Computed values

* gaseous LaMe2(OH), name: hydroxodimethyllanthanum: ωB97M-V//ωB97X-D3(BJ) (remark: not checked against measurements) vertical IE 8.07 eV, IP_ad 7.15 eV, EA_v 0.42 eV, EA (adiabatic) 0.48 eV, anion vertical electron detachment energy (VEDE) 0.55 eV
* MoH(a) → Mo(a) + H(a) dissociation step on the Mo(321) facet: r2SCAN+rVV10//rev-vdW-DF2 (remark: the same calculation in rev-vdW-DF2 missed its lab check) forward barrier E_a,fwd, referenced to the adsorbed reactant 0.15 eV
* electron-induced dipolar dissociation (DD) of an isolated CuI molecule into Cu⁺ and I⁻: CCSD(T)//ωB97X-D3(BJ) (remark: not checked against measurements) thermochemical threshold at 0 K 7.59 eV
* surface reaction Al(CH3)3(a) → Al(CH3)2(a) + CH3(a) on Al-terminated θ-CuAl2(001) with a pre-existing CH3 adlayer of density 6.8 nm⁻², 1.46 nm² of surface per periodic cell: r2SCAN+rVV10//rev-vdW-DF2 (remark: this method puts whole depositions too far uphill; the surface itself rearranges; the layer rearranges into a higher form than its reference, and a lower one may exist) ΔE of reaction with adsorbates at infinite separation 0.18 eV
* formation of the Ta(NH2)4⁺/NH2⁻ ion pair in electron collisions with free Ta(NH2)5 molecules: PBE0-D3(BJ)//ωB97X-D3(BJ) (remark: not checked against measurements) thermochemical threshold at 0 K 7.86 eV
* free-standing (010) slab of polar orthorhombic (Pca21) HfO2 with 6 cation layers, polarization along c, HF adsorbed on both sides, 2 per side per 26 Å² surface cell: HSE06 on r2SCAN+rVV10 geometries (remark: not checked against measurements; sensitive to the arrangement of H) magnitude of the vacuum-level offset between the two faces 0.00 eV, IP − IP_bare (each from the bulk valence band edge and averaged over both faces) 0.13 eV
* OH-terminated amorphous Al2O3 (7.2 OH nm⁻²), reaction O-H* + AlMe3 → O-AlMe2* + CH4 (AlMe3 = trimethylaluminium) at a full inhibitor layer of aniline (bound by aniline + OH* → C6H6N* + H2O; 4.5 per nm²), less one molecule per cell,, 10 Pa gas pressure, 1.11 nm² cell: transition-state theory on HSE06-D3(BJ)//r2SCAN+rVV10 (remark: not checked against measurements; one patch of a glass that a learned potential made; the slab has a lower form; with estimated vibrations) log10 of the rate constant from the adsorbed state in s⁻¹ at 250 °C -0.7
* reaction SiHBr2I(g) + e⁻ → SiHBr2⁻(g) + I(g): r2SCAN-D4//ωB97X-D3(BJ) (remark: not checked against measurements) thermochemical threshold at 0 K 0.60 eV
* diamond (C), Be(C)-O(C) pair, charge -2, Cs symmetry, atom: the defect's Be, with 1 O and 3 C as neighbours: r²SCAN on-site force constant along the stiffest axis (all other atoms fixed) 33.2 eV/Å², on-site force constant along the intermediate principal axis (all other atoms fixed) 30.7 eV/Å², on-site force constant along the softest direction (all other atoms fixed) 22.2 eV/Å²
* the reaction Al(acac)Cl* → Al(acac)* + Cl* on Al/Ir-terminated IrAl(110), acac: acetylacetonate: harmonic transition-state theory on rev-vdW-DF2 (remark: this method missed its lab check on barriers) log10(k_1/s⁻¹), forward step, T = 200 °C 5.7, log10(k_1/s⁻¹), forward step, T = 300 °C 7.4, log10(k_1/s⁻¹), forward step, T = 400 °C 8.6, log10 of the backward rate constant in site⁻¹ s⁻¹ at 300 °C and unit coverages 9.3
* monoclinic ZrO2 (space group #14), S(O) center, 3-fold Zr-coordinated O site, mean distance 2.09 Å, total magnetic moment 0 μB for q = +6 and 1 μB for q = +5, metastable configuration for q = +6: HSE06 (remark: it has rearranged away from the named sites; one charge is never the lowest (negative U); an unsure charge correction) trap level E_t − E_v (6+/5+) 2.19 eV, trap depth E_c − E_t (6+/5+) 3.10 eV
* polar orthorhombic (Pca21) ZrO2 with Ge on 3.12% of the cation sites and uncompensated vacancies on 3.12% of the O sites, stress-free, one quasi-random Zr31GeO62 cell: r2SCAN+rVV10 unit-cell volume per cation site 33.98 Å3, average anion off-centring along the polar direction, relative to the fluorite sites 0.261 Å
* a shorted capacitor of tetragonal (P4mm) BaTiO3 (001) between Pd(001) electrodes, 17 cation planes thick, ending in BaO, fcc Pd strained to fit the film, abrupt single-domain model: TASK on r2SCAN+rVV10 geometries (remark: the same calculation in r2SCAN+rVV10 missed its lab check; includes any change in the interface's bonding) ferroelectric modulation of the electron barrier height (polarisation away from minus towards the electrode) 0.38 eV
* an adlayer of NO on Si-terminated C49-TiSi2(021) (axes a < c < b), 1.36 nm² cell: optB88-vdW//rev-vdW-DF2 (remark: not checked against measurements; at best metastable in rev-vdW-DF2) average adsorption energy per adsorbate at a coverage of 3.7 nm⁻² (negative if bound) -2.73 eV
* O2 on S's site in free-standing monolayer 1T-SnS2: r2SCAN+rVV10 (remark: not checked against measurements) neutral formation energy with elemental references O2 gas and α-sulfur -2.45 eV
* cyclo[CH(SiI3)CHCHCHCH] adsorbed on Si-terminated NiSi2(111): optB88-vdW//rev-vdW-DF2 (remark: the same calculation in rev-vdW-DF2 missed its lab check) adsorption energy E_ads (negative = bound) -1.80 eV, formation energy with HI(g), SiH4(g), CH4(g) and H2(g) as reference species 1.91 eV